DFT results

## CuAg3Hg2Si2Se4Te4 (space group C2)
DFT-r2SCAN results
average distance between Cu and its 4 nearest neighbours: 2.497 Å
average distance between Ag and its 4 nearest neighbours: 2.758 Å

## Cu3AgSn2S4Se2 (space group P1)
DFT-r2SCAN results
average distance between Cu and its 4 nearest neighbours: 2.339 Å

## CuAgSiSSe2 (space group P2_1)
DFT-HSE06 results
average distance between Cu and its 4 nearest neighbours: 2.418 Å
average distance between Ag and its 4 nearest neighbours: 2.651 Å

## Rb4Cu3AuO8 (rubidium copper gold oxide) (space group Cm)
DFT-HSE06 results
average distance between Cu and its 4 nearest neighbours: 1.821 Å
average distance between Au and its 4 nearest neighbours: 1.991 Å